## Al$_2$B$_3$N$_5$ (space group #44), +2% (001) biaxial strain
PET-OMAD-S+D3(BJ) (machine-learned potential) results
mean lattice thermal conductivity at 300 K: 85.64 W/(m K)
mean lattice thermal conductivity at 300 K with a single isotope of each element: 88.54 W/(m K)

## CdHg$_5$Te$_6$ (space group #156), ε_[0001] = -1.6%, uniaxial
Stillinger-Weber (force field) results
volume: 33.5 Å³ per atom

## Ag$_2$HgSnS$_2$Se$_2$ (space group #42)
BEEF-vdW results
volume: 28.1 Å³ per atom

## InAlPSb (space group #160), uniaxially strained by +2.4% along [1$\bar{1}$00], zero transverse strain
MACE-MPA-0 (machine-learned potential) results
lowest optical phonon at the zone centre (negative if imaginary): 32.81 cm⁻¹

## RuPtAgAl (space group F-43m)
WC results
energy of formation: -0.15 eV per atom

## Ti2MoS5Se (space group Cm)
r2SCAN+D3(BJ) results
volume: 18.9 Å³ per atom

## RbKZn$_2$Sb$_2$ (space group #164)
HSE06 hybrid DFT results
volume: 33.0 Å³ per atom

## Nb$_4$V$_2$C$_3$ (space group #157)
r2SCAN meta-GGA results
computed band gap: 0.00 eV

## Sn$_2$SeS (space group #26)
rVV10 results
highest zone-centre vibration of the computed cell: 246.9 cm⁻¹

## Ba$_2$Au$_4$ZnGaIn$_2$ (space group #21), +2% (001) biaxial strain
r2SCAN meta-GGA results
lowest optical phonon at the zone centre (negative if imaginary): 24.04 cm⁻¹

## Au$_2$Pd$_2$In (space group #12), using the Au$_2$Cu$_2$In cell parameters
r2SCAN meta-GGA results
density of states within about 0.2 eV of the Fermi level: 0.325 states/eV per atom
resistivity times mean free path, ρλ (mean over directions): 8.817 10⁻¹⁶ Ω m²

## NaLaIn2Br6 (space group R3)
DFT (PBEsol) results
energy of formation: -1.45 eV per atom

## Si3GeSn2 (space group I-4m2), +2% biaxial strain in the (001) plane
DFT (PBEsol) results
lowest optical phonon at the zone centre (negative if imaginary): 63.05 cm⁻¹
mean lattice thermal conductivity at 300 K: 41.13 W/(m K)
lattice thermal conductivity across the c axis at 300 K: 46.05 W/(m K)
mean lattice thermal conductivity at 300 K with a single isotope of each element: 50.62 W/(m K)

## SnGe$_3$C$_2$ (space group #156), under 7.5 GPa pressure
r2SCAN-L results
volume: 16.1 Å³ per atom

## rock-salt InSe (space group Fm-3m), +2% uniaxial strain along [001]
PET-OMAD-S (machine-learned potential) results
remark: without LO-TO splitting
top optical phonon: 109 cm⁻¹
experiment: unstrained InSe (γ (3R), R3m): highest zone-centre phonon = 225 cm⁻¹ (single crystal, A1 nonpolar mode, Raman scattering)

## LaInCu$_2$O$_4$ (space group #10)
HSE06 hybrid DFT results
computed band gap: 2.69 eV

## KSrTlCl$_6$ (space group #149)
DFT (PBEsol) results
volume: 32.5 Å³ per atom

## NbTi$_3$C$_4$ (space group #65)
SCAN+rVV10 results
density of states within about 0.2 eV of the Fermi level: 0.226 states/eV per atom

## K$_3$ZnF$_6$ (space group #2), -1.5% (001) biaxial strain
DFT (PBEsol) results
energy relative to the unstrained cell: 0.742 meV/atom
mean in-plane stress, positive in tension: -0.490 GPa

## A15 Mo$_3$Sn, +1.6% (110) biaxial strain
HSE06 hybrid DFT results
lowest optical phonon at the zone centre (negative if imaginary): 98.72 cm⁻¹

## Ti$_2$S$_3$Te (space group #156)
r2SCAN-L results
density of states within about 0.2 eV of the Fermi level: 0.359 states/eV per atom

## MoNbCN (space group #11), using the TiNbCN cell parameters
r2SCAN+D3(BJ)-ATM results
density of states within about 0.2 eV of the Fermi level: 0.391 states/eV per atom

## CdI2-type VI2 (space group P-3m1)
HSE06+D3 results
net moment: 1.00 μB per atom

## HfZrN (space group #31)
r2SCAN meta-GGA results
density of states within about 0.2 eV of the Fermi level: 0.413 states/eV per atom
Drude plasma energy (mean over directions): 3.867 eV
resistivity times mean free path, ρλ (mean over directions): 15.44 10⁻¹⁶ Ω m²